aqueous conversion of [Cr(SO4)(H2O)5]⁺ (octahedral, quartet, ligand bound by 1 sulfuryl O) to [Cr(SO4)(H2O)4]⁺ (octahedral, quartet, ligand bound by 2 sulfuryl O), balanced by liquid water; ligand, in any protonation state: sulfate / ωB97M-V/SMD//B3LYP-D4 with no outer waters (remark: not checked against measurements) / standard-state Gibbs free energy change (25 °C) 5.9 kJ mol⁻¹
aqueous conversion of [Sb(NH2OH)(OH)3] (seesaw, singlet, ligand bound by 1 amine N, protonated at O on N) to [Sb(NH2O)(OH)2(H2O)] (seesaw, singlet, ligand bound by 1 O on N), balanced by liquid water; ligand, in any protonation state: hydroxylamine / r2SCAN-D4/SMD//B3LYP-D4 with no outer waters (remark: not checked against measurements) / standard-state Gibbs free energy change (25 °C) 5.3 kJ mol⁻¹
aqueous conversion of [Al(C3H5O3)(H2O)4]²⁺ (octahedral, singlet, ligand bound by 1 alcohol OH and 1 carboxyl O, protonated at coordinated alcohol O) to [Al(C3H5O3)(H2O)5]²⁺ (octahedral, singlet, ligand bound by 1 carboxyl O, protonated at alcohol O), balanced by liquid water; ligand, in any protonation state: L-lactate / LC-ωPBE-D3(BJ)/SMD//B3LYP-D4 with no outer waters (remark: not checked against measurements) / standard-state Gibbs free energy change (25 °C) 25.3 kJ mol⁻¹
aqueous conversion of [Ge(C2H3O2)(OH)3(H2O)] (trigonal bipyramidal, singlet, ligand bound by 1 carboxyl O) to [Ge(C2H3O2)(OH)3] (tetrahedral, singlet, ligand bound by 1 carboxyl O), balanced by liquid water; ligand, in any protonation state: acetate / PBE0-D3(BJ)/SMD//B3LYP-D4 with no outer waters (remark: not checked against measurements) / standard-state Gibbs free energy change (25 °C) -17.8 kJ mol⁻¹
aqueous conversion of [Ru(OH)3(H2O)3]⁺ (octahedral, triplet) to [Ru(OH)3(H2O)3]⁺ (octahedral, singlet) / r2SCAN-D4/SMD//B3LYP-D4 with no outer waters (remark: not checked against measurements) / standard-state Gibbs free energy change (25 °C) 16.8 kJ mol⁻¹
aqueous conversion of [Zn(C2H3N4)(H2O)5]⁺ (octahedral, singlet, ligand bound by 1 ring N) to [Zn(C2H4N4)(OH)(H2O)3]⁺ (trigonal bipyramidal, singlet, ligand bound by 1 ring N, protonated at ring N), balanced by liquid water; ligand, in any protonation state: 3-amino-1,2,4-triazole / ωB97M-V/SMD//B3LYP-D4 with no outer waters (remark: not checked against measurements) / standard-state Gibbs free energy change (25 °C) -8.3 kJ mol⁻¹
aqueous conversion of [Zn(C4H5NO4)(H2O)3] (octahedral, singlet, ligand bound by 1 amine N and 2 carboxyl O) to [Zn(C4H5NO4)(H2O)4] (octahedral, singlet, ligand bound by 1 amine N and 1 carboxyl O), balanced by liquid water; ligand, in any protonation state: L-aspartate / ωB97M-V/SMD//B3LYP-D4 with no outer waters (remark: not checked against measurements) / standard-state Gibbs free energy change (25 °C) 17.9 kJ mol⁻¹
the aqueous conversion of [CuBr(H2O)3] (distorted tetrahedral, singlet) to [CuBr(H2O)2] (T-shaped, singlet), balanced by liquid water / r2SCAN-D4/SMD//B3LYP-D4 with no outer waters (remark: not checked against measurements) / standard-state Gibbs free energy change (25 °C) -10.0 kJ mol⁻¹